Simulation summary

Task: estimate the HSE06 on r²SCAN geometries result for an O atom (bonded to 2 In and 1 Ga; 3.70 Å from the defect) at interstitial H (charge -1; as a hydroxyl; nearest metals Ga at 2.5 Å, In at 2.6 Å, Zn at 2.6 Å, Zn at 3.0 Å and In at 3.1 Å) in amorphous oxide with a metal composition of In:Ga:Zn = 3:2:1 (remark: such values missed their lab check; a learned potential made the glass; it may ionize in a larger cell; metals trap two of the electrons, and in HSE06 such forms are almost never as stable as charge +1; includes a lasting rearrangement of the glass).
Answer: quadrupole coupling C_Q of ¹⁷O 4.93 MHz

Task: estimate the HSE06 on r²SCAN geometries result for the metal with the most spin at an O vacancy holding one H (charge 0; with one electron trapped on metals) in amorphous oxide of In and Ga in the atomic ratio 3:1 (remark: not checked against measurements; a learned potential made the glass; this method's Ga and In couplings were 30 to 70% too small in two measured radicals; the isotropic part lacks core polarization; such forms are almost never the stable ones; most sites may ionize in a larger cell).
Answer: isotropic ¹¹⁵In hyperfine coupling (mean over 4 sites where that is In) 4533 MHz, isotropic ¹¹⁵In hyperfine coupling (lowest of 4 sites where that is In) 2695 MHz, isotropic ¹¹⁵In hyperfine coupling (highest of 4 sites where that is In) 6991 MHz and scatter (1σ) of the isotropic ¹¹⁵In hyperfine coupling (over 4 sites where that is In) 1801 MHz

Q: What does r²SCAN on HSE06 geometries give for the fluorine-fluorine pair (F_O–F_O) in monoclinic ZrO₂ (charge +1, spin 1/2, on the O site with 3 Zr at a mean 2.09 Å and the O site with 3 Zr at a mean 2.09 Å, about C1 symmetry, nucleus: Zr with 5 O at 2.11 to 2.20 Å and 2 F at 2.21 Å, with the most spin)?
A: The net spin on the atom (in its Voronoi cell) is 0.381 electrons.

Q: What does r²SCAN give for an O atom (bonded to 3 In and 1 Zn; 3.11 Å from the defect) at an O vacancy (charge 0; the missing O was bonded to 3 In; nearest metals In at 1.6 Å, In at 1.9 Å, In at 2.1 Å, In at 3.6 Å and In at 3.6 Å) in amorphous In-Zn oxide (In:Zn = 5:1) (remark: such values missed their lab check; a learned potential made the glass; the sign means little, as η is near 1)?
A: The quadrupole coupling C_Q of ¹⁷O is 2.51 MHz and the field-gradient asymmetry η is 0.90.

Task: estimate the transition-state theory on rev-vdW-DF2//r²SCAN+rVV10 result for the reaction C(CH3)3* → H* + CH2C(CH3)2(g) (β-hydride elimination; the group's β H atom goes to a surface Sb atom that is bonded to its site) at two bonded surface atoms (Ga-C(CH3)3 and bare Sb) on otherwise clean GaSb(110) (1.58 nm² cell) (remark: not checked against measurements; a lower path may exist; this method's largest rise lies between other states).
Answer: log10 of the rate constant of crossing the barrier in s⁻¹ (from the start of the path, 400 °C) 0.4, log10 of the rate constant of crossing the barrier in s⁻¹ (from the start of the path, 550 °C) 2.8 and log10 of the rate constant of crossing the barrier in s⁻¹ (from the start of the path, 700 °C) 4.4

Q: What does rev-vdW-DF2 give for the reaction Rh(EtCp)(chd)* + O* → Rh(chd)* + cyclo[C(CH2CH3)CH(O)CHCHCH]* on Rh(100) (chd: 1,3-cyclohexadiene) (remark: this method missed its lab check; the path may rise further; only an estimate, as no saddle converged)?
A: The activation barrier from the separately adsorbed reactants is 0.53 eV.

Task: estimate the HSE06 on r²SCAN geometries result for silicon-doped diamond (Fd-3m, 0.781% of C sites substituted, 1.4×10²¹ cm⁻³) (periodic dopants in charge state q = 0, undoped lattice parameters from r2SCAN, w/o SOC) (remark: not checked against measurements).
Answer: shift on doping of the lowest level into which the conduction band edge splits -0.069 eV, spectral weight of the lowest level into which the conduction band edge splits 49 %, shift on doping of the second-lowest level into which the conduction band edge splits 0.008 eV and spectral weight of the second-lowest level into which the conduction band edge splits 49 %

Q: What does transition-state theory on r²SCAN+rVV10 give for the etch step Cl2(g) → Cl (on a further I) + Cl (on the site's own Ge), with none of the surface's bonds parted, and I-I formed (the first reaction of Cl2 near the Ge-Ge dimer bond of (*Ge)2(*GeI)GeI) on Ge(100)-(2×1) slab fully I-capped at the dimers, one I per dimer atom (periodic surface cell, 1.28 nm² in area) (remark: this method missed its lab check on barriers; a lower path may exist; another bond may react more easily)?
A: The log10 of the rate of crossing the barrier in s⁻¹ (from the gas at 1 Torr, per free site, 25 °C) is -11.7, the log10 of the rate of crossing the barrier in s⁻¹ (from the gas at 1 Torr, per free site, 250 °C) is -5.9, the log10 of the rate of crossing the barrier in s⁻¹ (from the gas at 1 Torr, per free site, 600 °C) is -2.7, the log10 of the rate constant of crossing the barrier in s⁻¹ (from the adsorbed state, 25 °C) is -5.9, the log10 of the rate constant of crossing the barrier in s⁻¹ (from the adsorbed state, 250 °C) is 1.5 and the log10 of the rate constant of crossing the barrier in s⁻¹ (from the adsorbed state, 600 °C) is 5.4.

Q: What does PBEsol on rescaled r²SCAN geometries give for one Ar atom captured by the Ir monovacancy in IrAl (Pm-3m) (8 Al and 6 Ir around the argon atom) (remark: not checked against measurements; the real crystal is probably full of vacancies, unlike this ideal one; the small cell strains the interstitial, raising its energy)?
A: The binding energy of interstitial Ar to the vacancy (positive if they attract, without zero-point energy) is 6.83 eV and the binding energy of interstitial Ar to the vacancy (positive if they attract, with zero-point energy from r2SCAN) is 6.85 eV.

Task: estimate the HSE06 on r²SCAN geometries result for a Ga atom (bonded to 4 O at 1.82 to 1.86 Å) (the 3rd highest in coupling of 3 such) in amorphous InGaZnO4 (cooled at 3 K/ps) (defect-free, quenched sample 6) (remark: such values missed their lab check; a learned potential made the glass).
Answer: quadrupole coupling C_Q of ⁷¹Ga -8.8 MHz

Task: estimate the PBEsol on r²SCAN geometries result for one impact of a neutral 25 eV F atom on 1L-MoS₂ (incidence along the surface normal, lateral distance 1.44 Å to one S at the top and 1.89 Å to another S at the top, slab temperature 0 K, at peak projectile force) (remark: not checked against measurements; one trajectory, not a mean).
Answer: potential energy (relative to the slab at rest and the projectile far away) 4.43 eV

Task: estimate the r²SCAN result for a Ga dangling bond (backed by three N) with added S near the interface of Si3N4 on the polar faces of GaN (0.6 Å into the GaN from interface 1, the Ga face, (0001), of GaN against Si3N4) (remark: one site in one model; a metastable level in HSE06; a lower structure may be missing; the passivant also bonds to other atoms; its rebonding leaves an atom further out short of a bond; the same calculation in HSE06 missed its lab check).
Answer: transition level above valence band of GaN (+1/0) 1.29 eV